Task: estimate the r2SCAN result for TiVP (Pmmn) (remark: doubtful: it includes the strain energy of another functional's geometry).
Answer: E_form -1.11 eV/atom

Task: estimate the HSE06 result for MnGaAl2 (#139).
Answer: calculated band gap 0.00 eV

Task: estimate the r2SCAN result for Mg2Si (Fm-3m) (+2% uniaxial strain along [111], other dimensions held).
Answer: elastic strain energy 3.194 meV per atom and uniaxial normal stress (compression negative) 2.368 GPa

Task: estimate the HSE06 result for TiZrMo4 (#216).
Answer: E_form -0.05 eV/atom